Calculated properties

At the r²SCAN+rVV10 level, 34.3GeO2-14.3Ga2O3-28.6SnO2-22.9WO3 glass (mol%) (remark: a learned potential made the glass) shows a volumetric mass density of 5.21 g/cm3.